When Zr5Sb in Cmmm is calculated with r2SCAN, the 4d orbital population per Zr atom (occupied states) is 3.1, the band center ε_4d − E$_{F}$ of occupied Zr states is -1.48 eV, the 5s orbital population per Sb atom (occupied states) is 1.5, the band center ε_5s − E$_{F}$ of occupied Sb states is -10.40 eV, the 5p orbital population per Sb atom (occupied states) is 3.7 and the band center ε_5p − E$_{F}$ of occupied Sb states is -3.88 eV.
When Mg$_{2}$PtGa$_{6}$ in No. 12 is calculated with r2SCAN, the 5d orbital population per Pt atom (occupied states) is 9.0, the band center ε_5d − E$_{F}$ of occupied Pt states is -4.17 eV, the 4s orbital population per Ga atom (occupied states) is 1.1, the band center ε_4s − E$_{F}$ of occupied Ga states is -6.63 eV, the 4p orbital population per Ga atom (occupied states) is 2.3 and the band center ε_4p − E$_{F}$ of occupied Ga states is -4.19 eV.
When Zr$_{3}$Ru$_{2}$ in No. 123 is calculated with r2SCAN, the 4d orbital population per Zr atom (occupied states) is 3.0, the band center ε_4d − E$_{F}$ of occupied Zr states is -2.27 eV, the 4d orbital population per Ru atom (occupied states) is 7.4 and the band center ε_4d − E$_{F}$ of occupied Ru states is -2.71 eV.
When C9H15NO in P21 is calculated with r²SCAN+rVV10, the 2p orbital population per N atom (occupied states) is 3.8 and the VBM-referenced center of mass of the occupied N 2p partial DOS is -4.77 eV.